With PBEsol on HSE06 geometries, we obtain for Ti on Ga's site next to a vacancy of Ga in β-Ga2O3 (C2/m) (charge 0, spin 1, on the Ga site with 4 O at a mean 1.84 Å and the Ga site with 4 O at a mean 1.84 Å, about C2h symmetry, nucleus: Ga with 6 O at 1.92 to 2.08 Å, 1.98 Å from the atom with the most spin, mean of 4 alike) (remark: the isotropic part lacks core polarization) a gallium-69 contact hyperfine constant of -47.6 MHz and an anisotropic part (A∥ − a_iso)/2 of the ⁶⁹Ga hyperfine interaction of -0.15 MHz.
With DD-PBE0 on HSE06 geometries, we obtain for H at an interstitial site neighboring F at an interstitial site (H_i–F_i) in monoclinic hafnium dioxide (#14) (charge -1, spin 1/2, about C1 symmetry, nucleus: Hf with 7 O at 2.05 to 2.22 Å, 3.39 Å from the atom with the most spin) (remark: hardly checked against measurements for such a metal; this charge is never the stable one; the orbital term is left out, and may be large; the isotropic part lacks core polarization) an isotropic hyperfine coupling constant of ¹⁷⁷Hf of 19.0 MHz and a ¹⁷⁷Hf anisotropic hyperfine parameter b (A∥ = a + 2b) of -0.82 MHz.
With RPBE//rev-vdW-DF2, we obtain for the decomposition CH3O* → HCHO* + H* over Al-terminated γ-TiAl(110) an ETS − EIS, with the adsorbed reactant as initial state of 1.69 eV.
With r2SCAN+rVV10, we obtain for a 4-atom Cu cluster on Ru(0001), with a full layer of H in fcc hollows (unreacted with the surface) (remark: this method missed its lab check; rests on an intact structure that is metastable against reacting with the surface) an energy of the heaped or upright form less the flat-lying form of -0.04 eV.
Calculations on CH2CCH2* on Ir(211) with rev-vdW-DF2 yield a d_min(C–Ir), adsorbate C to surface Ir of 2.04 Å, a longest C-H bond length in the adsorbate of 1.10 Å and a longest C-C bond length in the adsorbate of 1.48 Å.
Calculations on F occupying the oxygen site in amorphous 1:3:6 In-Ga-Zn oxide (mean over sites, Fermi level at the conduction band minimum, against ½F2 and ½O2) with r²SCAN (remark: a learned potential made the glass; not checked against measurements) yield a defect formation energy E^f[X^q] for q = +1 of -0.75 eV.
With r2SCAN+rVV10, we obtain for Hf0.5Zr0.5O2 with the monoclinic P21/c structure, Ca acceptors on 3.12% of the cation sublattice, O-site vacancies (1.56%) providing charge compensation (clamped to the polar phase's (001) plane at +1% biaxial strain, in its own lowest orientation, one quasi-random Zr16Hf15CaO63 cell) (remark: not checked against measurements) a shortest axis of the pseudocubic unit cell of 5.095 Å, an intermediate-length cell edge in the pseudocubic setting of 5.241 Å and a largest of the three pseudocubic cell lengths of 5.306 Å.
With rev-vdW-DF2, we obtain for the dissociation of adsorbed SiH3SiH2 into adsorbed SiH3 and SiH2 on Si-terminated C49 TiSi2(021) (lattice parameters a < c < b) (remark: not checked against measurements) an energy change of the surface reaction, each species adsorbed on its own of -0.47 eV.
Calculations on a single arsenic atom substituted into the molybdenum lattice 4.6 Å beneath the (100) face with RPBE on rescaled rev-vdW-DF2 geometries (remark: the same calculation in rev-vdW-DF2 missed its lab check on pure metals) yield a substitutional incorporation energy (As source: gaseous AsH3 minus 3/2 H2, Mo sink: crystalline Mo) of 0.46 eV.
With r²SCAN, we obtain for an O atom (bonded to 1 In, 1 Ga and 1 Zn; 2.33 Å from the defect) at interstitial H (charge -1; as a hydroxyl; nearest metals Zn at 2.4 Å, Zn at 2.4 Å, Ga at 2.7 Å, In at 3.0 Å and Zn at 3.4 Å) in low-density non-crystalline InGaZnO4 (mass density 5.24 g/cm³) (remark: such values missed their lab check; a learned potential made the glass; metals trap two of the electrons, and in HSE06 such forms are almost never as stable as charge +1; includes a lasting rearrangement of the glass) a ¹⁷O quadrupolar coupling constant C_Q of -4.29 MHz and a η (EFG) of 0.81.
Calculations on the gas-phase dissociation TaF4(OSiMe3) → TaF3(OSiMe3) + F with r2SCAN-D4//ωB97X-D3(BJ) (remark: not checked against measurements) yield a bond dissociation energy D_0 of 6.20 eV.
With LAK on r2SCAN geometries, we obtain for an O atom (bonded to 3 In and 1 Zn; 3.69 Å from the defect) at an O vacancy holding one H (charge -1; as H on metal; the missing O was bonded to 1 In and 2 Ga; nearest metals Ga at 1.9 Å, In at 2.0 Å, Ga at 2.7 Å, Zn at 3.1 Å and Zn at 3.3 Å) in a-In–Ga–Zn–O with cation ratio In:Ga:Zn = 2:1:1 (remark: such values missed their lab check; a learned potential made the glass; it may ionize in a larger cell; metals trap two of the electrons, and in HSE06 such forms are almost never as stable as charge +1) a ¹⁷O quadrupolar coupling constant C_Q of 2.58 MHz.
With r²SCAN, we obtain for RuSi(110) (CsCl structure type) with a single F atom adsorbed per surface supercell (96 Å² surface cell) a mean Si-F bond length between added atoms and substrate of 1.62 Å.
With PBEsol (partly with r2SCAN force constants) + T-matrix and Boltzmann transport, we obtain for a Si atom occupying a Be lattice site (SiBe) in alpha-beryllia (neutral, averaged over directions) (remark: the same calculation in r2SCAN missed its lab check; rough, as a distortion around the defect is nearly unstable) a defect concentration for a 10% reduction in lattice thermal conductivity at room temperature of 4.1e+18 cm^-3 and a defect concentration for a 50% reduction in lattice thermal conductivity at room temperature of 4.5e+19 cm^-3.
Calculations on La/Ta co-substituted Hf0.5Zr0.5O2 (monoclinic, P21/c) with cation fractions of 6.25% and 6.25%, respectively (stress-free, one quasi-random Hf14Zr14La2Ta2O64 cell) with r2SCAN+rVV10 yield a mean static k value at fixed strain of 20.1, an ε_min^S (static, smallest principal value) of 16.2, an ε2^S (static, ε1^S ≤ ε2^S ≤ ε3^S, principal values) of 21.2 and a largest principal static relative permittivity ε^S of 22.9.
With RPBE//rev-vdW-DF2, we obtain for CH2NH adsorbed on the Si-terminated (112) surface of tetragonal WSi2 (remark: the same calculation in rev-vdW-DF2 missed its lab check) a ΔE_ads (negative for stable adsorption) of -1.20 eV and an energy of formation from CH4(g), NH3(g) and H2(g) of 1.26 eV.
Calculations on a C atom (in C2H4O2; bonded to 2 O and C, and to Si of the surface) of reacted acetic acid (inserted into a surface Si-Si bond) on H/Si(100)-(2×1) (1 ML, one H per dimer atom) (coverage 0.85 per nm²) with r2SCAN on r2SCAN+rVV10 geometries (remark: other products may be lower) yield a ground-state QTAIM charge of C of 0.49 e, a C Bader charge (core-hole state, incl. hole charge) of -0.25 e and a gain in QTAIM electron population of the adsorbate due to the core hole (exaggerates the charge transfer) of 0.36.
With r²SCAN, we obtain for the t-WSi2(110)/Si-terminated 3C-SiC(111) coincidence interface containing interstitial F (most stable site, one solute atom per 0.71 nm², matched at 4:9 surface cells, rotated by 0.2°, SiC strained by -1.7% and -2.5%) (remark: an idealized interface, with no sites tried inside the SiC) a distance between the fluorine solute and its closest silicon neighbor of 1.73 Å, a distance between the fluorine solute and its closest tungsten neighbor of 2.35 Å, a Bader charge of the fluorine solute of -0.99 e and a Voronoi cell volume of the F solute of 12.1 Å3.
With ωB97X-D3(BJ), we obtain for the gas-phase abstraction Ni(tmeda)Cl2 + H → Ni(CH3N(CH3)CH2CHN(CH3)CH3)Cl2 + H2 (tmeda: tetramethylethylenediamine) (remark: spin-contaminated) an activation entropy at 298 K and 1 bar relative to the separated reactants on the doublet surface of -76.9 J/(mol K) and a ΔZPE‡ (doublet, relative to separated reactants) of -7.8 kJ mol⁻¹.
Calculations on the gas-phase dissociative ionization e⁻ + HfF(NMe2)3 → HfF(NMe2)2⁺ + NMe2 + 2 e⁻ with r2SCAN-D4//ωB97X-D3(BJ) (remark: not checked against measurements) yield a thermochemical threshold at 0 K of 9.85 eV.
Calculations on the reaction Hf(MeCp)2Me(OMe) → C14H19HfO* + H* (by C-H scission; Hf(MeCp)2Me(OMe) = methoxo(methyl)bis(methylcyclopentadienyl)hafnium) on clean (110) surface of tungsten (1.13 nm² cell, gas at 10 Pa) with transition-state theory on r2SCAN+rVV10 (remark: this method missed its lab check on sticking probabilities; crowded by its periodic images; the adsorbed molecule has a nearly broken bond; with estimated vibrations) yield an Arrhenius activation energy referenced to the adsorbed state at 250 °C of 0.09 eV, a log10(A / s⁻¹) for the reaction from the adsorbed state at 250 °C of 13.4 and a base-10 logarithm of the unimolecular rate constant from the adsorbed state in s⁻¹ at 250 °C of 12.6.
Calculations on vacancy-mediated migration of Cu in Nb4N3 (#139) (on Nb's site, paired with a vacancy of Nb) with optB86b-vdW on r2SCAN geometries (remark: not checked against measurements; activation energies built on it missed their lab check) yield a barrier to migration parallel to the (001) plane of 3.38 eV, an Em (3D), upper bound of 3.78 eV and a highest transition-state energy among the impurity hops, referenced to the ground-state impurity–vacancy complex of 0.87 eV.
With ωB97M-V/SMD//B3LYP-D4 with 12 explicit outer waters and a learned potential's vibrations, we obtain for the aqueous conversion of [In(C3H6NO2)(H2O)4]²⁺ (octahedral, singlet, ligand bound by 1 amine N and 1 carboxyl O) to [In(C3H7NO2)(OH)(H2O)4]²⁺ (octahedral, singlet, ligand bound by 1 carboxyl O, protonated at amine N) (balanced by liquid water; ligand, in any protonation state: L-alaninate) (remark: not checked against measurements; unsure by about 10 kJ/mol) a standard ΔG at 25 °C of 6.0 kJ mol⁻¹.
Calculations on the gas-phase reaction Al(hfac)Cl2 → Al(hfac)Cl + Cl (hfac: hexafluoroacetylacetonate) with rev-vdW-DF2//PBE0-D3(BJ) (remark: not checked against measurements) yield an enthalpy of reaction at 298 K of 433.4 kJ mol⁻¹.